{"compound": "TiCl4/TiN(100), clean surface", "system": "0.86 intact molecules per nm²", "method": "vdW-DF2", "shortest bond from adsorbate Ti to surface N [Å]": 1.98}